First-principles data

With r2SCAN, averaged at 300 K, we obtain for monoclinic CrS an average hole effective mass of 1.06 m_0.

Calculations on K2PdCl4 [P4/mmm] with a calculation of effective masses (r2SCAN on HSE06's structure, without spin-orbit coupling) yield an average hole effective mass of 4.34 m_0, a conduction-band density of states effective mass of 1.82 m_0, a minimum directional electron effective mass of 0.87 m_0, an electron effective mass in the heaviest direction of 10.28 m_0, an energy separation to the next conduction band at the CBM of 4.73 eV and a hole DOS mass of 9.23 m_0.

Calculations on ilmenite NaSbO3 [R-3] with r2SCAN, averaged at 300 K yield an average hole effective mass of 9.88 m_0.

Calculations on tetragonal Cu2 Fe1 Ga1 S4 [I-4, no. 82] with r2SCAN+rVV10, averaged at 300 K yield an average hole effective mass of 1.40 m_0.

With r2SCAN+rVV10, averaged at 300 K, we obtain for trigonal Ca1 Mn2 Sb2 [P-3m1, no. 164] an average hole effective mass of 0.41 m_0.

Calculations on orthorhombic I3 La1 [Cmcm, no. 63] with a calculation of effective masses (r2SCAN on HSE06+D3's structure, without spin-orbit coupling) yield an average hole effective mass of 0.63 m_0, a conduction-band density of states effective mass of 1.12 m_0, a minimum directional electron effective mass of 1.03 m_0, an electron effective mass in the heaviest direction of 1.18 m_0, an energy separation to the next conduction band at the CBM of 0.46 eV and a hole DOS mass of 0.82 m_0.

With r2SCAN+rVV10, averaged at 300 K, we obtain for orthorhombic Br2 Cl1 I1 Pb2 [Pmn2_1, no. 31] an average hole effective mass of 1.28 m_0.

Calculations on orthorhombic Al1 Sb1 Se1 Zn1 [Pmn2_1, no. 31] with a calculation of effective masses (r2SCAN on HSE06's structure, without spin-orbit coupling) yield an average hole effective mass of 0.31 m_0, a conduction-band density of states effective mass of 0.15 m_0, a minimum directional electron effective mass of 0.13 m_0, an electron effective mass in the heaviest direction of 0.21 m_0, an energy separation to the next conduction band at the CBM of 0.43 eV and a hole DOS mass of 0.51 m_0.